Computed values

ordered CsTe<sub>0.5</sub>Se<sub>1.5</sub> [Cm, monoclinic] by r2SCAN, static, by perturbation theory => powder-averaged static d 36.37 pm/V, largest static d for like polarisations 82.52 pm/V